DFT results

crystal  space group  method  result
stannite copper zinc tin sulfide  -  DFT-r2SCAN  m_e* 0.13 m₀
La11Mg9Ag4  #65  DFT-r2SCAN  avg. Bader charge (La) 0.84 e; avg. Bader charge (Mg) -0.20 e; avg. Bader charge (Ag) -1.87 e
lithium metasilicate  #36  DFT-r2SCAN  average QTAIM atomic volume of Li 3.0 Å^3; average QTAIM atomic volume of Si 2.8 Å^3; average QTAIM atomic volume of O 16.5 Å^3
V3Ir2Pt  #123  DFT-r2SCAN  first-neighbor distance r(V–Ir) 2.65 Å; nearest-neighbour spacing d(Pt–Pt) 2.73 Å
Sr2MgIr3Sn4  #115  DFT-r2SCAN  bulk modulus 94 GPa
Ag2CdGeTe2Se2  C2  DFT-HSE06  computed energy gap 0.8 eV
K3Cu2PuCl9  C2/m  r2SCAN+rVV10  first-neighbor distance r(Cu–Cl) 2.36 Å; first-neighbor distance r(Pu–Cl) 2.64 Å; first-neighbor distance r(K–Cl) 3.16 Å
Na6MnO4  #186  r2SCAN+U  avg. Bader charge (Na) 0.83 e; avg. Bader charge (Mn) 1.27 e; avg. Bader charge (O) -1.57 e
Rb2KF3  #71  DFT-HSE06  computed smallest valence-to-conduction band separation at the same k-point 7.78 eV; computed E_g (with SOC) 7.78 eV
Na3CeSc2S6  C2/m  DFT-r2SCAN  computed energy gap 0.4 eV
La4GeSeS2  #10  r2SCAN+rVV10  La 5d PDOS per atom integrated over occupied states 2.0; La 4f PDOS per atom integrated over occupied states 0.2; barycentre of the filled part of the La 4f band referenced to the Fermi energy -2.23 eV; Ge 4s PDOS per atom integrated over occupied states 1.3; barycentre of the filled part of the Ge 4s band referenced to the Fermi energy -7.71 eV; Ge 4p PDOS per atom integrated over occupied states 3.0
BaZn2P2  #62  DFT-r2SCAN  shear modulus μ 41.9 GPa; modulus of elasticity 104 GPa; ν 0.24; density 5.17 g/cm^3; bulk modulus under hydrostatic loading 67.0 GPa; universal anisotropic index 0.13
Cr2Ni9Al  #123  DFT-r2SCAN  computed energy gap 0.0 eV
Cs3Ag2BaCl9  P-3m1  r2SCAN+rVV10  formation energy -1.8 eV/atom
CsNaPtSb2  #63  r2SCAN+rVV10  electron effective mass along the a axis 0.33 m₀; electron mass parallel to the b-axis 0.98 m₀; electron effective mass along c 1.4 m₀
MgAlCm3S7  #173  DFT-r2SCAN  computed E_g (with SOC) 2.47 eV
La5RuIr2  #8  DFT-r2SCAN  computed E_g (with SOC) 0.00 eV
ordered W0.5Mo0.5O3  #38  DFT-r2SCAN  avg. Bader charge (W) 3.17 e; avg. Bader charge (Mo) 2.90 e; avg. Bader charge (O) -1.01 e
Hf3Ni2AuZn3  #189  DFT-r2SCAN  volume per atom 16 Å³/atom
Ca2Ag5Ga2  #123  DFT-r2SCAN  plasma frequency 5.82 eV; rms band velocity at the Fermi level 7.77 ×10⁵ m/s; ρλ 12.0 ×10⁻¹⁶ Ω m²; minimum plasma frequency 4.66 eV; largest principal plasma frequency 6.33 eV; ρ_0λ along the best axis 10.4 ×10⁻¹⁶ Ω m²
Mg2NbRh2  #65  DFT-r2SCAN  resistivity–mean free path product along the worst axis 14.3 ×10⁻¹⁶ Ω m²
BaLa2MgRu  P4/mmm  DFT-r2SCAN  unscreened Drude ħω_p 3.15 eV; minimum unscreened plasma energy over polarizations 2.80 eV; first (lowest) plasmon energy 8.64 eV; plasmonic quality factor −ε_1/ε_2 at 633 nm 0.28; total solar absorptance of an opaque surface 42 %; T_lum (film thickness 10 nm) 31 %
LiInNb3Cl9  P-1  DFT-r2SCAN  elastic tensor component C44 13.7 GPa; elastic tensor component C55 11.8 GPa; elastic tensor component C66 9.7 GPa; elastic tensor component C14 -0.5 GPa; elastic tensor component C15 1.4 GPa; elastic tensor component C16 5.9 GPa
YbNiIn2  #63  DFT-r2SCAN  unscreened Drude ħω_p 3.89 eV; minimum unscreened plasma energy over polarizations 3.62 eV; first (lowest) plasmon energy 12.44 eV; total solar absorptance of an opaque surface 41 %; T_lum (film thickness 10 nm) 24 %; width of the hyperbolic region 0.00 eV